r2SCAN + spin-orbit coupling predicts that orthorhombic Li$_{7}$Sn$_{2}$ (Cmmm) (remark: The undoped crystal's own electrons and holes change the coefficient by 10 μV/K or more up to 10²⁰ per cm³ at 300 K, up to 10²¹ at 600 K and up to 10²¹ at 900 K, and the second set's often at heavier doping and lower temperature too. Those values, of which some even have their sign reversed, hang on the overlap, and on giving electrons and holes the same relaxation time. r2SCAN can close a real gap. HSE06 gives these bands no gap) has a σ$_{cc}$/τ at zero doping and T = 300 K of 240 ×10¹⁸ per Ω m s, a σ$_{cc}$/τ at zero doping and T = 600 K of 240 ×10¹⁸ per Ω m s and a σ$_{cc}$/τ at zero doping and T = 900 K of 240 ×10¹⁸ per Ω m s. r2SCAN + spin-orbit coupling predicts that electrons in orthorhombic Cs$_{2}$Te$_{3}$ (Cmc2$_{1}$) (remark: The undoped crystal's own electrons and holes change the coefficient by 10 μV/K or more up to 10¹⁹ per cm³ at 900 K, and the second set's often at heavier doping and lower temperature too. Those values hang on the gap, and on giving electrons and holes the same relaxation time. r2SCAN usually makes a gap too narrow. HSE06 gives these bands a gap of 1.08 eV) has a thermoelectric power at 600 K and a carrier density of 1e+18 cm⁻³ of -536 uV/K, a thermoelectric power at 600 K and a carrier density of 1e+19 cm⁻³ of -348 uV/K, a thermoelectric power at 600 K and a carrier density of 1e+20 cm⁻³ of -164 uV/K and a thermoelectric power at 600 K and a carrier density of 1e+21 cm⁻³ of -44 uV/K. HSE06 gives the Ga 2p3/2 core level of gamma-gallium selenide (R3m) a core-electron binding energy (CEBE) measured from the VB top of 1114.21 eV. r2SCAN+rVV10 predicts that USb2O6 (C2/m) has an rms vibrational amplitude of uranium along a single axis at T = 298 K of 0.080 Å, an rms vibrational amplitude of antimony along a single axis at T = 298 K of 0.084 Å and an rms vibrational amplitude of oxygen along a single axis at T = 298 K of 0.108 Å.